First-principles data

We ran DFT (PBEsol) on the (110) surface of NiCuAl2 (space group P4/mmm) (4.1 Å film) and found that its surface formation energy is 1.52 J/m².

When monoclinic ZrO₂(010) (space group P2₁/c) (10.4 Å film) is calculated with DFT (PBE) (remark: doubtful: it includes the strain energy of another functional's geometry), the surface formation energy is 2.23 J/m². Experiment gives ZrO2 (monoclinic, P21/c) a mean surface energy of 3.4 J/m² (surface enthalpy, anhydrous surface, averaged over facets, calorimetry on nanoparticles).

We ran DFT (PBEsol) on Bi₂SnInAu₂(112̄0) (space group R3m) (7.1 Å film) and found that its surface formation energy is 0.53 J/m².

We ran DFT (PBE) on the (010) surface of Nb2AsP (space group Cm) (5.1 Å film) and found that its surface formation energy is 2.41 J/m².

When ZnCdSSe(010) (space group Pmc2₁) (7.0 Å film) is calculated with DFT (PBEsol), the surface formation energy is 0.38 J/m².

We ran DFT-LDA on SnZnO₃(001) (space group C2/m) (17.4 Å film) and found that its surface formation energy is 0.86 J/m².

We ran DFT (PBE) on Th2S3-type Ti₂O₃(001) (16.4 Å film) and found that its surface formation energy is 1.76 J/m².

We ran MACE-MPA-0 (machine-learned potential) on Nb₂Ta₂TiN₅(100) (space group C2/m) (13.9 Å film) and found that its surface formation energy is 1.35 J/m².